{"compound": "LiNbO3-type magnesium titanium trioxide(112̄0)", "space_group": "R3c", "system": "5.1 Å film", "method": "r²SCAN+D3(BJ)", "ionization energy [eV]": 7.0}
{"compound": "cubic MoNaF₆(001)", "space_group": "Fm3̄m", "system": "8.4 Å film", "method": "r2SCAN", "ionization energy [eV]": 6.0}
{"compound": "rhombohedral ordered GeS₀.₂Se₀.₆Te₀.₂(112̄0)", "space_group": "R3m", "system": "4.0 Å film", "method": "HISS", "ionization energy [eV]": 5.5}
{"compound": "Y₂CI₂", "system": "2D slab", "method": "r2SCAN", "ionization energy [eV]": 5.4}
{"compound": "Sr2ZnO2I2", "system": "sheet", "method": "PBEsol", "ionization energy [eV]": 5.2}
{"compound": "tetragonal Al₃AsSb₂(100)", "space_group": "I4̄m2", "system": "8.5 Å film", "method": "HISS", "ionization energy [eV]": 5.6}
{"compound": "Cs2KInCl6", "space_group": "Fm-3m", "system": "(110) surface, 11.5 Å film", "method": "r2SCAN", "ionization energy [eV]": 6.9}
{"compound": "orthorhombic mercury(II) selenide", "space_group": "Pnma", "system": "2D slab, 2 layers", "experiment": "HgSe (F-43m): ionisation energy = 5.8 eV (photoelectric threshold)", "method": "r²SCAN+D3(BJ)", "ionization energy [eV]": 5.3}
{"compound": "K2Na2ThO4", "space_group": "C2/m", "system": "(001) surface, 14.2 Å film", "method": "r2SCAN", "ionization energy [eV]": 2.8}
{"compound": "monoclinic HgAg₂GeS₃Se(010)", "space_group": "Cm", "system": "4.0 Å film", "method": "PBEsol", "ionization energy [eV]": 5.9}
{"compound": "bismuth selenide bromide", "system": "2D slab", "method": "PBEsol", "remark": "doubtful", "ionization energy [eV]": 6.2}
{"compound": "trigonal HfAg₂Cl₆", "space_group": "P3̄1m", "system": "2D slab, 4 layers", "method": "HISS+SOC", "remark": "doubtful: the cell may not be fully relaxed", "ionization energy [eV]": 8.5}
{"compound": "monoclinic ordered GaTe₀.₂₅S₀.₇₅", "space_group": "Cm", "system": "2D slab, 1 layer", "method": "TASK", "remark": "doubtful", "ionization energy [eV]": 5.4}
{"compound": "monoclinic CdAg₂SiSSe₃(010)", "space_group": "Cm", "system": "12.2 Å film", "method": "PBEsol", "ionization energy [eV]": 5.7}
{"compound": "monoclinic KCl₂(001)", "space_group": "C2/m", "system": "8.8 Å film", "method": "LDA", "ionization energy [eV]": 7.1}
{"compound": "monoclinic GaBi₃O₆(001)", "space_group": "P2₁/c", "system": "16.2 Å film", "method": "HISS+SOC", "remark": "doubtful: the cells may differ in a second way, such as a distortion that only some of them made, so their differences needn't come from the stated change", "ionization energy [eV]": 5.9}
{"compound": "monoclinic SnPb₄Se₅(100)", "space_group": "C2/m", "system": "18.6 Å film", "method": "r²SCAN-L", "ionization energy [eV]": 4.3}
{"compound": "AuCoF6", "space_group": "P-1", "system": "sheet, 3 layers", "method": "rVV10", "ionization energy [eV]": 8.2}
{"compound": "ordered Hf₀.₂₅Zr₀.₂₅Ti₀.₅Se₂", "system": "2D slab", "method": "mTASK", "ionization energy [eV]": 5.6}
{"compound": "ordered W₀.₅Mo₀.₅STe", "system": "neutral S vacancy defect (v_S) (next to 2 Mo and 1 W) in a sheet, 36-atom cell", "method": "HSE12s", "remark": "doubtful", "ionization energy [eV]": 4.5}
{"compound": "orthorhombic Fe₂CuS₃(010)", "space_group": "Pnma", "system": "4.8 Å film", "method": "HSE06", "ionization energy [eV]": 5.5}
{"compound": "monoclinic ReTl₂Br₆", "space_group": "C2/m", "system": "2D slab, 1 layer", "method": "SCAN", "remark": "not the ground state", "ionization energy [eV]": 6.2}
{"compound": "monoclinic TlSrO₂Br(010)", "space_group": "P2₁/m", "system": "8.7 Å film", "method": "r2SCAN", "ionization energy [eV]": 5.8}
{"compound": "orthorhombic ordered Cd₀.₂Hg₀.₈S₀.₄Se₀.₆(100)", "space_group": "Imm2", "system": "4.3 Å film", "method": "r2SCAN", "ionization energy [eV]": 5.7}